DFT results

Sc2PBi [P63/mmc], at 2 GPa; hybrid DFT (HSE06); D(E) averaged from about 0.2 eV below to about 0.2 eV above E_F 0.290 states/eV per atom
TiHfSb [I4/mmm], lattice parameters set to TiTaSb values; DFT (PBEsol); D(E) averaged from about 0.2 eV below to about 0.2 eV above E_F 0.972 states/eV per atom
orthorhombic molybdenum monoboride, biaxially strained by +1.6% in the (001) plane; revTPSS; D(E) averaged from about 0.2 eV below to about 0.2 eV above E_F 0.489 states/eV per atom; avg. Fermi velocity v_F 5.613 10⁵ m/s
Sn2CSi [P-6m2]; DFT (PBEsol); D(E) averaged from about 0.2 eV below to about 0.2 eV above E_F 0.191 states/eV per atom
NbCo2Zn [Fm-3m], +2.4% biaxial strain in (001), no Poisson relaxation; hybrid DFT (HSE06); D(E) averaged from about 0.2 eV below to about 0.2 eV above E_F 0.360 states/eV per atom; spin polarization near the Fermi level -40.81 %; largest on-site spin moment 1.917 Bohr magnetons
Pt2PdGa [P4/mmm]; hybrid DFT (HSE06); D(E) averaged from about 0.2 eV below to about 0.2 eV above E_F 0.364 states/eV per atom; avg. Fermi velocity v_F 8.352 10⁵ m/s; G_H 58.13 GPa; VRH Young's modulus 159.3 GPa; stiffness matrix element C11 306.4 GPa; stiffness matrix element C12 124.7 GPa
AgGa2Si5 [C2/m]; DFT (PBEsol) (remark: doubtful); D(E) averaged from about 0.2 eV below to about 0.2 eV above E_F 0.331 states/eV per atom
ZrOsGe [P-62m]; BEEF-vdW; D(E) averaged from about 0.2 eV below to about 0.2 eV above E_F 0.467 states/eV per atom
Mg2Cu3S4Te [R3m], +1.5% uniaxial strain along [0001]; DFT (LDA); D(E) averaged from about 0.2 eV below to about 0.2 eV above E_F 0.585 states/eV per atom; strain-induced change in total energy 1.169 meV atom⁻¹; axial stress under uniaxial loading (tensile positive) 1.383 GPa
W2B (tungsten hemiboride) [I4/mcm], uniaxial strain ε = +1.5% along [100]; SCAN+rVV10; D(E) averaged from about 0.2 eV below to about 0.2 eV above E_F 0.532 states/eV per atom; strain-induced change in total energy 3.462 meV atom⁻¹; axial stress under uniaxial loading (tensile positive) 6.285 GPa
Ti3Te2 [I4/mmm]; rev-vdW-DF2; D(E) averaged from about 0.2 eV below to about 0.2 eV above E_F 0.830 states/eV per atom
TiN (titanium(III) nitride), biaxially strained by -2.4% in the (111) plane; LAK; D(E) averaged from about 0.2 eV below to about 0.2 eV above E_F 0.408 states/eV per atom; avg. Fermi velocity v_F 7.220 10⁵ m/s; strain-induced change in total energy 20.13 meV atom⁻¹; average in-plane stress (tensile positive) -14.93 GPa
Cu2ZnSnS4 [P-42m], -3.6% biaxial strain in the (001) plane, other dimensions held; DFT (PBEsol); D(E) averaged from about 0.2 eV below to about 0.2 eV above E_F 0.036 states/eV per atom; strain-induced change in total energy 29.75 meV atom⁻¹; average in-plane stress (tensile positive) -7.431 GPa
MgRuGe2O6 [C2/m], lattice parameters set to MgRuPb2O6 values; HSE03; D(E) averaged from about 0.2 eV below to about 0.2 eV above E_F 0.164 states/eV per atom; spin polarization near the Fermi level -4.50 %; largest on-site spin moment 1.046 Bohr magnetons
SrCaNiGa [R3m]; optB86b-vdW; D(E) averaged from about 0.2 eV below to about 0.2 eV above E_F 0.865 states/eV per atom; avg. Fermi velocity v_F 3.788 10⁵ m/s
Nb6Cr [C2/m], +1% uniaxial strain along [100], other dimensions held; optB86b-vdW; D(E) averaged from about 0.2 eV below to about 0.2 eV above E_F 1.291 states/eV per atom
HfTaRh6 [P4/mmm]; DFT (PBEsol); D(E) averaged from about 0.2 eV below to about 0.2 eV above E_F 0.648 states/eV per atom; G_H 150.3 GPa; VRH Young's modulus 380.0 GPa; stiffness matrix element C11 494.1 GPa; stiffness matrix element C12 113.6 GPa; stiffness matrix element C13 197.7 GPa
beta-zirconium monosilicide; rev-vdW-DF2; D(E) averaged from about 0.2 eV below to about 0.2 eV above E_F 0.283 states/eV per atom
HfTiSi [P-62m]; hybrid DFT (HSE06); D(E) averaged from about 0.2 eV below to about 0.2 eV above E_F 0.351 states/eV per atom
ZrAuCd4 [P6/mmm]; hybrid DFT (HSE06); D(E) averaged from about 0.2 eV below to about 0.2 eV above E_F 0.436 states/eV per atom
SrTiSb [I4/mmm], +1% biaxial strain in (110), no Poisson relaxation; hybrid DFT (HSE06); D(E) averaged from about 0.2 eV below to about 0.2 eV above E_F 0.609 states/eV per atom; strain-induced change in total energy 1.876 meV atom⁻¹; average in-plane stress (tensile positive) 1.031 GPa
AuCuGaAl [Cmme]; optB88-vdW; D(E) averaged from about 0.2 eV below to about 0.2 eV above E_F 0.275 states/eV per atom
Au (gold) [R-3m]; vdW-DF-C09; D(E) averaged from about 0.2 eV below to about 0.2 eV above E_F 0.287 states/eV per atom; unscreened plasma energy averaged over polarisation directions 8.836 eV; ab-plane unscreened plasma frequency 8.861 eV; Drude plasma energy ħω_p along the c axis 8.786 eV; direction-averaged ρλ 8.516 10⁻¹⁶ Ω m²; ρλ perpendicular to the c-axis 8.296 10⁻¹⁶ Ω m² [measured: Au (Fm-3m): plasma energy = 8.89 eV (Drude fit to optical data), plasma energy = 9.01 eV (unscreened Drude value), plasma energy = 8.7 eV]
RhIr2Al3 [P4/mmm], lattice parameters set to RhNi2Al3 values; DFT (LDA); D(E) averaged from about 0.2 eV below to about 0.2 eV above E_F 0.183 states/eV per atom
MgYScAu2 [I-4m2]; DFT (r2SCAN); D(E) averaged from about 0.2 eV below to about 0.2 eV above E_F 0.826 states/eV per atom
SrNiZn2 [R3m], lattice parameters set to SrNiCu2 values; DFT (PBEsol); D(E) averaged from about 0.2 eV below to about 0.2 eV above E_F 0.530 states/eV per atom; avg. Fermi velocity v_F 5.553 10⁵ m/s
Cu2PdZn4 [I4/mmm]; r2SCAN+SOC; D(E) averaged from about 0.2 eV below to about 0.2 eV above E_F 0.241 states/eV per atom
Ti2SnS3Se3 [P3m1]; HLE17; D(E) averaged from about 0.2 eV below to about 0.2 eV above E_F 0.162 states/eV per atom
Ta2CuAs4 [P-4m2]; DFT (r2SCAN); D(E) averaged from about 0.2 eV below to about 0.2 eV above E_F 0.355 states/eV per atom
RuIrGe2 [P4/mmm], lattice parameters set to RuNiGe2 values; r2SCAN-L; D(E) averaged from about 0.2 eV below to about 0.2 eV above E_F 0.619 states/eV per atom; avg. Fermi velocity v_F 4.008 10⁵ m/s
InGa2Al [R-3m]; BLYP; D(E) averaged from about 0.2 eV below to about 0.2 eV above E_F 0.426 states/eV per atom; avg. Fermi velocity v_F 11.11 10⁵ m/s
NiAu2Zn3 [P4/mmm]; r2SCAN+rVV10; D(E) averaged from about 0.2 eV below to about 0.2 eV above E_F 0.325 states/eV per atom